Simulation summary

Task: estimate the r2SCAN+rVV10 result for Ca5Al2Sb6 (Pbam).
Answer: VB1–VB2 splitting 0.00 eV

Q: What does r2SCAN shifted to the HSE06 gap give for Ba2CaGa2O6 (I4/mmm)?
A: The photon energy hν at the 1 per micron onset of direct absorption is 3.50 eV, the computed E_onset − Eg is 0.68 eV, the photon energy hν at the 10 per micron onset of direct absorption is 5.22 eV, the linear absorption coefficient (direct transitions, 589 nm) is 0.00 per μm and the theoretical maximum power conversion efficiency of a 0.5 μm thick solar cell from direct absorption is 1.0 %.

Task: estimate the r2SCAN+rVV10 result for Rb3Ca2SnCl9 (P-3m1).
Answer: occupied Cl 3p band center relative to the valence band maximum -2.52 eV

Q: What does r2SCAN give for the 237Np Mössbauer spectrum of BiCuNpO6 (Cc)?
A: The δ(Np) relative to NpAl2 is -79 mm/s.

Task: estimate the r2SCAN result for La4Ge3 (I-43d).
Answer: E_f -0.97 eV atom⁻¹

Q: What does r2SCAN give for U3Fe2Si7 (Cmmm)?
A: The U-6d N(EF) per eV per U atom is 0.22, the U-5f N(EF) per eV per U atom is 0.86, the Fe-3d N(EF) per eV per Fe atom is 0.45 and the Si-3p N(EF) per eV per Si atom is 0.070.

Q: What does r2SCAN give for AlHf4N2S (P-6m2)?
A: The CIE L* is 77, the a* value is 1, the CIELAB yellow-blue coordinate b* is -2 and the C*ab is 2.

Q: What does r2SCAN give for WMo2Ga8 (C2/m)?
A: The volume-normalized absorption cross section of a small nanosphere in water (400–700 nm) is 5.9 μm²/μm³ and the volume-normalized absorption cross section of a small nanosphere in water (700–1350 nm) is 1.7 μm²/μm³.

Task: estimate the r2SCAN result for Mn2Co2NiIrGa2 (P-4m2).
Answer: E_f -0.38 eV atom⁻¹

Task: estimate the r2SCAN result for V3NiIr2Ga2Al (Amm2).
Answer: E_f -0.51 eV atom⁻¹

Task: estimate the r2SCAN result for Ca2Mg2Zn (Cmc21).
Answer: second-order elastic constant C44 13.3 GPa, second-order elastic constant C55 27.4 GPa and second-order elastic constant C66 27.0 GPa

Task: estimate the r2SCAN result for W2Rh3B5 (Imm2).
Answer: modulus of rigidity 166 GPa, Young's modulus (Y) 418 GPa, lateral contraction ratio ν 0.26, D_calc 11.5 g/cm3, B 283 GPa and universal elastic anisotropy (AU) 0.11

Q: What does r2SCAN give for Mg2CrTi3S8 (R-3m)?
A: The computed band gap in the semiconducting spin channel is 1.69 eV.

Task: estimate the r2SCAN result for Fe4Co (I4/m) (remark: metallic, and in good metals electrons carry most of the heat).
Answer: B/G 2.17, longitudinal sound velocity 6.08 km/s, transverse wave speed cT 3.25 km/s, average elastic wave velocity vm 3.63 km/s, TD 478 K and minimum lattice thermal conductivity 1.4 W m⁻¹ K⁻¹

Task: estimate the r2SCAN+rVV10 result for Y4Bi3Sb (P2/c).
Answer: computed band gap including spin-orbit coupling 0.00 eV

Q: What does r2SCAN give for HfZr2Pt2 (P4/mbm)?
A: The unscreened Drude plasma energy is 2.93 eV, the unscreened plasma energy (minimum over polarisation directions) is 2.35 eV, the lowest volume plasmon energy Ep is 14.49 eV, the quasi-static Q_LSPR (−ε1/ε2) at 633 nm is 0.21, the solar-weighted absorptance of an optically thick sample is 40 % and the VLT (10 nm film) is 24 %.